Q: What does DFT-r2SCAN give for the CaMnOS (100) surface [Cmc21, #36] (thickness t = 3.7 Å) (remark: not the ground state; doubtful: the cells may differ in a second way, such as a distortion that only some of them made, so their differences needn't come from the stated change)?
A: The ionization energy is 3.90 eV.

Q: What does r2SCAN+rVV10 give for NiAs-type ScTe?
A: The density of states within about 0.4 eV of the Fermi level is 0.731 states/eV per atom.

Task: estimate the DFT (LDA) result for the (001) surface of Pt2Ag5 [C2/m] (12.4 Å film).
Answer: density of states within about 0.2 eV of the Fermi level 0.382 states/eV per atom

Q: What does LC-ωPBE give for Zn4STe2Se [Pm, #6] (remark: doubtful: it includes the strain energy of another functional's geometry)?
A: The energy of mixing from Zn4STe3 and Zn4SSe3 in the R3m structure is 10.54 meV/atom.

Task: estimate the DFT-PBEsol result for the La5Ag4 (010) surface [C2/m, #12] (thickness t = 8.0 Å).
Answer: density of states within about 0.2 eV of the Fermi level 1.141 states/eV per atom

Q: What does DFT-r2SCAN give for the point defect Au_{Pt} (site 2 of 3) in tetragonal Pt3Al [P4/mbm, #127] (1 out of 24)?
A: The substitution energy is 0.56 eV.

Task: estimate the DFT-PBEsol result for Mg2Sc2Ti [Fmmm, #69].
Answer: density of states within about 0.4 eV of the Fermi level 0.930 states/eV per atom

Task: estimate the DFT-PBEsol result for ScZrRuAg [P4mm, #99].
Answer: formation energy -0.41 eV/atom

Task: estimate the r2SCAN+SOC result for Zr5Ti2N7 [I4/mmm, #139].
Answer: density of states within about 0.4 eV of the Fermi level 0.386 states/eV per atom

Q: What does PET-MAD-S 1.6+D3(BJ) (machine-learned potential) give for a sheet of LiCdI3 [C2/m] (2 layers)?
A: The cleavage energy is 0.21 J/m2.

Task: estimate the DFT-HSE06 result for the point defect Cl_{Se} in Cd6SSe2Te3 [Pmm2, #25] (1 out of 4).
Answer: calculated widest gap near the Fermi level 1.083 eV and calculated gap between filled and empty levels 0.000 eV

Q: What does RS-DDH give for the neutral point defect V_{Se} (next to 3 Ba, 2 Pb and 1 Sr) in Ba2SrPbSe4 [P2/m, #10] (32-atom simulation cell)?
A: The calculated gap between filled and empty levels is 1.553 eV.